Computed values

a-InGaZnO4 with 6.9 OH/nm², reaction O-SnMe(NMe2)2* + H2O → O-SnMe(NMe2)(OH)* + HNMe2 (co-reactant's ligand exchange; following O-H* + SnMe(NMe2)3 → O-SnMe(NMe2)2* + HNMe2; the grafted Sn is bonded to two O of the surface), 1.16 nm² cell by r2SCAN+rVV10 (remark: one patch of a glass that a learned potential made) → zero-point vibrational contribution to the activation energy out of the adsorbed precursor state -0.08 eV, ZPE correction to the transition state energy, referenced to the separated reactants 0.02 eV, ΔZPE_ads before reaction 0.10 eV, ZPE contribution to the overall reaction energy, with reactants and products both at infinite separation 0.08 eV
α-cristobalite SiO2(101) slab terminated by single silanols at a coverage of 4.9 nm⁻², inhibitor layer of (dimethylamino)trimethylsilane (bound by SiMe3(NMe2) + H* → SiC3H9* + C2H7N), 1.63 nm² cell by optB88-vdW//r2SCAN+rVV10 (remark: r2SCAN+rVV10 missed its lab check on layers' densities and losses) → differential reaction energy per molecule between coverages of 0 and 0.6 nm⁻² -1.08 eV, differential reaction energy per molecule between coverages of 0.6 and 1.2 nm⁻² -1.11 eV, differential reaction energy per molecule between coverages of 1.2 and 1.8 nm⁻² -1.05 eV, differential reaction energy per molecule between coverages of 1.8 and 2.5 nm⁻² -1.07 eV, differential reaction energy per molecule between coverages of 2.5 and 3.1 nm⁻² -0.30 eV
amorphous HfO2 with 6.7 OH per nm², C atom (bonded to 3 H and C) of intact adsorbed butanal, coverage 0.84 per nm² by r2SCAN ΔSCF on r2SCAN+rVV10 geometries (remark: its lab check passed, but had no case like this; one small patch, and a learned potential made the glass; a bond of the surface opens) → C 1s XPS peak position on a binding-energy scale zeroed at the adsorbate-free surface's vacuum level and calibrated with one measured line 289.65 eV
Ru(C6H6)(tmm) adsorbed on Ru(0001) precovered with 12.6 O per nm², 1.59 nm² cell, tmm: trimethylenemethane by r2SCAN+rVV10//rev-vdW-DF2 (remark: the same calculation in rev-vdW-DF2 missed its lab check on clean surfaces; includes a transfer of charge that depends on the cell, and is probably overstated) → adsorption energy E_ads (negative = bound) -1.24 eV
amorphous In-Ga-Zn-O (In:Ga:Zn = 2:2:1), O atom (bonded to 2 In and 1 Ga at 1.85 to 2.19 Å), defect-free, quenched sample 2 by r²SCAN (remark: such values missed their lab check; a learned potential made the glass) → ¹⁷O quadrupole coupling constant (C_Q) 3.14 MHz, EFG tensor asymmetry 0.63
Si(001) 2x1 (rest of the surface covered with Cl), reaction SiH2Br2(g) → SiH2Br* + Br* (dissociative adsorption) at the two atoms of one dimer (bare Si and bare Si), 2.36 nm² cell by HSE06-D3(BJ)//r2SCAN+rVV10 (remark: not checked against measurements) → reactant Ead (negative for exothermic adsorption) -1.00 eV, final-state energy referenced to the separated reactants -2.63 eV
bare Mo(110), reaction MoO2Cl2 → MoO2Cl* + Cl* at a full inhibitor layer of diethyl sulfide (bound by Et2S → C2H5S* + C2H5*; 2.6 per nm²), 1.54 nm² cell by rev-vdW-DF2//r2SCAN+rVV10 (remark: not checked against measurements; the inhibitors move aside, over an unknown barrier) → E(adsorbed products) − E(separated reactants) -2.93 eV
isolated system of one neutral beryllium atom and one neutral phosphorus atom, lowest electronic state found, the interaction energy over the bare nuclei's repulsion by scalar-relativistic r2SCAN (remark: not checked against measurements) → screening function at an interatomic distance of 0.07 Å 0.637, screening function at an interatomic distance of 0.1 Å 0.542, screening function at an interatomic distance of 0.125 Å 0.477, screening function at an interatomic distance of 0.15 Å 0.423, screening function at an interatomic distance of 0.2 Å 0.344, screening function at an interatomic distance of 0.25 Å 0.288
gaseous MoMe(CO)3, name: tricarbonyl(methyl)molybdenum by r2SCAN-D4//ωB97X-D3(BJ) (remark: not checked against measurements) → IE_v 7.93 eV, ionization energy (adiabatic) 7.51 eV, vertical electron affinity (VEA) 2.39 eV, EA_ad 2.75 eV, anion vertical electron detachment energy (VEDE) 3.03 eV